DFT results

melt-quenched amorphous Te₅₄.₉As₂₇Se₁₂.₁Ge₆; HSE06 (remark: a learned potential made the glass); theoretical band gap (tail states excluded) 1.45 eV
melt-quenched amorphous As₄₂Te₃₂.₈Ge₁₈Se₇.₂; HSE06 (remark: a learned potential made the glass); theoretical band gap (tail states excluded) 1.49 eV
melt-quenched amorphous Te₄₂As₂₄S₁₂.₅Ge₁₁.₅Sb₁₀; r2SCAN+D3 (remark: a learned potential made the glass); theoretical band gap (tail states excluded) 1.17 eV
melt-quenched amorphous Se₆₅As₁₈Ge₁₇; HSE06 (remark: a learned potential made the glass); theoretical band gap (tail states excluded) 2.31 eV
melt-quenched amorphous Se₆₀Ge₃₃Sb₇; HSE06 (remark: a learned potential made the glass); theoretical band gap (tail states excluded) 2.06 eV
melt-quenched amorphous As₄₁Te₄₁Sb₁₈; HSE06 (remark: a learned potential made the glass); theoretical band gap (tail states excluded) 1.31 eV
amorphous Ge21Se79; r2SCAN+D3 (remark: a learned potential made the glass); theoretical band gap (tail states excluded) 1.78 eV
melt-quenched amorphous Te₄₅As₂₇Ge₁₈Ga₁₀; HSE06 (remark: a learned potential made the glass); theoretical band gap (tail states excluded) 1.43 eV
melt-quenched amorphous Se₄₂.₉As₂₇Ge₁₈Te₁₂.₁; r2SCAN+D3 (remark: a learned potential made the glass); theoretical band gap (tail states excluded) 1.44 eV
melt-quenched amorphous As₄₆S₃₇.₄Ga₉Se₇.₇; HSE06 (remark: a learned potential made the glass); theoretical band gap (tail states excluded) 2.11 eV
melt-quenched amorphous As₄₁Se₄₁Ge₁₈; HSE06 (remark: a learned potential made the glass); theoretical band gap (tail states excluded) 1.98 eV
melt-quenched amorphous Se₅₀.₅Ge₂₉.₅As₂₀; HSE06 (remark: a learned potential made the glass); theoretical band gap (tail states excluded) 1.97 eV